Calculated properties

Ni6Mo2Ge3 (Pmmn) by DFT-PBE → formation energy -0.15 eV/atom
PdLi2I6 (I4/mmm) by DFT (r2SCAN) → formation energy -0.64 eV/atom